crystal  symmetry  system  theory  remark  enthalpy of formation [eV per atom]
HfTiCN  P3m1, trigonal  1 + 1 superlattice  MACE-MPA-0 (machine-learned potential)  -  -1.26
SnCdSeS  P3m1, trigonal  3 + 3 superlattice  PET-OMat-S (machine-learned potential)  -  -0.45
Cd2Zn2Se2TeS  P3m1, trigonal  2 + 2 superlattice  DFT-PBE  doubtful: it includes the strain energy of another functional's geometry  -0.61
Zn4P2IBr  P3m1, trigonal  2 + 2 superlattice  PBE+D3(BJ)  -  -0.38
PdBrCl  R-3m, rhombohedral  2 + 2 superlattice  rev-vdW-DF2  -  -0.37
Cd3ZnS2TeSe  Pm  3 + 3 superlattice  DFT-PBE  -  -0.55
TaNb5C6  P-62m, hexagonal  -  DFT-PBEsol  -  -0.55
CrFeTe2  Pmma, orthorhombic  1 + 1 superlattice  DFT-PBEsol  not the ground state  0.09
Ba2ZrSnO6  P4/mmm, tetragonal  -  DFT-PBE  -  -2.75
PdPtGe2  P21/c, monoclinic  2 + 2 superlattice  MACE-MPA-0 (machine-learned potential)  -  -0.48
HfZrNbN3  P3m1, trigonal  -  DFT-PBE  -  -1.46
Mn2FePdNi4  P-4m2, tetragonal  2 + 2 superlattice  MACE-MPA-0 (machine-learned potential)  -  -0.05
PtPdSe4  P2/m, monoclinic  -  DFT-PBEsol  -  -0.37
NbTiGe2  Pmmm, orthorhombic  -  rSCAN  doubtful: it includes the strain energy of another functional's geometry  -0.38
Ni2SnBi  P-6m2, hexagonal  1 + 1 superlattice  MACE-MPA-0 (machine-learned potential)  -  -0.12
Zr2GeSiS2  P-4m2, tetragonal  -  DFT-PBE  doubtful: it includes the strain energy of another functional's geometry  -1.22